Calculated properties

| Crystal | Space group | System | Method | Remark | Result |
|---|---|---|---|---|---|
| BaWN3 | P1 | C substituting for N (site 6 of 6), 16.7% C | WC | doubtful: the moment doesn't fit the electron count, so bands are partly filled on this k-mesh | total magnetic moment per cell 0.781 Bohr magnetons; largest on-site spin moment 0.199 Bohr magnetons |
| calcium zirconate (CaZrO3) | - | (010) thin film, ~10 Å thick, indexed on the ordered crystal's axes | r²SCAN | - | ionization energy 3.20 eV |
| Ca2CuFeO3S | - | (100) thin film, around 8 Å in thickness | r²SCAN | doubtful: the cell isn't fully relaxed | magnetic moment 0.61 Bohr magnetons per atom |
| Sc6As5Se | C2/m | - | PET-MAD-S 1.6 (machine-learned potential) | - | lowest q = 0 optical phonon frequency ν_opt (minus sign if imaginary) 111.4 cm^-1 |
| Pb8Se5STe2 | F222, no. 22 | - | GGA-PBEsol | - | ΔE_f -0.48 eV per atom |
| Pd2Ni | C2/m, no. 12 | Ag dopant on a Pd site (12-fold site), 1 out of 24 | r²SCAN | - | substitution energy E_sub 0.29 eV |
| In3Cu2Co2Sb3 | P3m1, no. 156 | Ru dopant on a Co site (next to 1 Cu, 1 In and 6 Sb), 1 out of 6 | GGA-PBEsol | - | average DOS within approximately ±0.4 eV of the Fermi level 0.469 states/eV per atom |
| Al3BNP3 | Cm | - | r²SCAN | - | average electron effective mass 0.23 m₀ |
| Mg2Pd4AuBi | R-3m | (11-20) surface, 11.3 Å film | HSE12s | - | WF 4.32 eV |
| Ge4SeTe3 | Cm, no. 8 | neutral vacancy on the Se sublattice, cell size N_atoms = 32 | GGA-PBEsol | - | average outward breathing displacement of the defect's nearest neighbours -0.182 Å; greatest distance moved by any host atom 0.684 Å |
| Co2AlSi2 | P-3m1, no. 164 | - | rev-vdW-DF2 | - | average DOS within approximately ±0.4 eV of the Fermi level 0.330 states/eV per atom |
| beta-Mn3Al9Si | - | vanadium dopant on a Mn site, 1 out of 6 | r²SCAN | doubtful: the moment doesn't fit the electron count, so bands are partly filled on this k-mesh | total magnetic moment per cell 8.515 Bohr magnetons; largest on-site spin moment 2.049 Bohr magnetons |